First-principles data

- UNp3N4 (uranium neptunium nitride) (space group I4/mmm, tetragonal): r²SCAN calculated bandgap 0.0 eV
- Cs3 O8 Se2 Tl1 (space group P-3m1, trigonal): HSE calculated bandgap 5.0 eV
- K2Bi8S13 (potassium bismuth sulfide) (space group C2/m, monoclinic): r²SCAN+rVV10 calculated bandgap 1.4 eV
- Ti6TaIr5 (space group Cmmm): r²SCAN calculated bandgap 0.0 eV
- YMgInSe3 (yttrium magnesium indium selenide) (space group Cmcm, orthorhombic): HSE calculated bandgap 2.2 eV
- In2 K4 O21 Si8 (space group P21/c, monoclinic): HSE calculated bandgap 5.7 eV
- C18H16FNO2 (space group P21, monoclinic): HSE calculated bandgap 3.9 eV
- Tl2PdF5 (space group P4/mmm): HSE calculated bandgap 2.7 eV
- La4YP5 (space group I4/m): HSE calculated bandgap 0.0 eV
- intermetallic Ni2RhPt5 (space group Pbam, orthorhombic): r²SCAN calculated bandgap 0.0 eV
- La3BiSe6 (lanthanum bismuth selenide) (space group Cmc21, orthorhombic): r²SCAN+rVV10 calculated bandgap 1.6 eV
- LaIrH6 (lanthanum iridium hydride) (space group R-3m, rhombohedral): HSE calculated bandgap 3.3 eV
- CeCuMgS3 (space group P21/m): HSE calculated bandgap 1.6 eV
- Cs3Ce2NpTe6 (cesium cerium neptunium telluride) (space group C2/m, monoclinic): HSE calculated bandgap 1.9 eV
- intermetallic Y4ZrRh3 (space group I4/mcm, tetragonal): r²SCAN calculated bandgap 0.0 eV
- ZnInF5 (zinc indium fluoride) (space group C2/c, monoclinic): r²SCAN calculated bandgap 3.8 eV
- intermetallic Y8PdGa2 (space group C2/m, monoclinic): r²SCAN calculated bandgap 0.0 eV
- Cl1 H1 Pa1 Se1 (space group R3m, rhombohedral): HSE calculated bandgap 1.9 eV
- yttrium heptatantalate (space group P-6c2, hexagonal): HSE calculated bandgap 4.8 eV
- Ca2PdSi (calcium palladium silicide) (space group P21/m, monoclinic): r²SCAN calculated bandgap 0.0 eV
- Na6MgS4 (sodium magnesium sulfide) (space group P63mc, hexagonal): r²SCAN calculated bandgap 3.2 eV
- RaPa2S6 (space group P-31m): HSE calculated bandgap 2.9 eV
- niobium pentafluoride (space group Pmc21, orthorhombic): HSE calculated bandgap 7.1 eV
- SrW4O12 (strontium tungsten oxide) (space group Im-3m, cubic): HSE calculated bandgap 0.0 eV